Computed values

| Compound | Space group | Case | Functional | Ionization potential [eV] |
|---|---|---|---|---|
| ThNF | R-3m | (10-10) surface, 4.6 Å film | GGA-PBEsol | 3.75 |
| Li2NiO2 | P-3m1 | (0001) surface, 4.9 Å film | LDA+U+SOC | 3.60 |